Calculated properties

WSe2, recoil event initiated on the tungsten sublattice, 2H polytype, bonded to 6 Se, 150-atom cell at 0 K, at r2SCAN+rVV10's lattice, kicked about 3° off the line of one of its bonds, away from that neighbour, 42° from pointing at a bonded neighbour, 47° from the c axis, on a line that passes 1.4 Å from the Se atom 3.9 Å ahead, one trajectory after a recoil of 24.8 eV by r2SCAN molecular dynamics => kinetic energy of the primary knock-on atom at 9.71 fs 22.00 eV, kinetic energy of the primary knock-on atom at 14.47 fs 18.95 eV, kinetic energy of the primary knock-on atom at 19.65 fs 15.32 eV, kinetic energy of the primary knock-on atom at 28.6 fs 10.71 eV, kinetic energy of the primary knock-on atom at 42.31 fs 7.43 eV, kinetic energy of the primary knock-on atom at 64.35 fs 4.10 eV
InP (space group F-43m), recoiling P atom, bonded to 4 In, 144-atom cell at 0 K, kicked about 3° off [100], 52° from pointing at a bonded neighbour, on a line that passes 1.9 Å from the In atom 4.5 Å ahead, one trajectory after a recoil of 10.9 eV by r2SCAN molecular dynamics => kinetic energy of the primary knock-on atom at 4.05 fs 10.35 eV, kinetic energy of the primary knock-on atom at 5.45 fs 9.94 eV, kinetic energy of the primary knock-on atom at 8.35 fs 8.85 eV, kinetic energy of the primary knock-on atom at 11.44 fs 7.56 eV, kinetic energy of the primary knock-on atom at 18.47 fs 5.23 eV, kinetic energy of the primary knock-on atom at 26.84 fs 3.95 eV
MoS2, recoil event initiated on the sulfur sublattice, 2H polytype, bonded to 3 Mo, 150-atom cell at 0 K, at r2SCAN+rVV10's lattice, kicked along [-0.11 -0.89 1 -0.55], 104° from pointing at a bonded neighbour, on a line that passes 1.1 Å from the S atom 4.7 Å ahead, one trajectory after a recoil of 14.3 eV by r2SCAN molecular dynamics => kinetic energy of the primary knock-on atom at 39.93 fs 3.97 eV, kinetic energy of the primary knock-on atom at 61.12 fs 1.29 eV, kinetic energy of the primary knock-on atom at 90.46 fs 1.49 eV, kinetic energy of the primary knock-on atom at 132.38 fs 1.28 eV, kinetic energy of the primary knock-on atom at 200.55 fs 0.40 eV, kinetic energy of the primary knock-on atom at 295.64 fs 0.54 eV
HfO2, recoiling O atom, monoclinic baddeleyite structure, axes a < b < c, β = 99°, bonded to 3 Hf, 192-atom cell at 0 K, kicked along [0.56 1 0.7], 55° from pointing at a bonded neighbour, on a line that passes 0.8 Å from the O atom 2.7 Å ahead, one trajectory after a recoil of 35.7 eV by r2SCAN molecular dynamics => kinetic energy of the primary knock-on atom at 27.45 fs 8.34 eV, kinetic energy of the primary knock-on atom at 41.53 fs 4.48 eV, kinetic energy of the primary knock-on atom at 62.5 fs 1.67 eV, kinetic energy of the primary knock-on atom at 93.56 fs 0.36 eV, kinetic energy of the primary knock-on atom at 140.06 fs 0.28 eV, kinetic energy of the primary knock-on atom at 208.1 fs 0.11 eV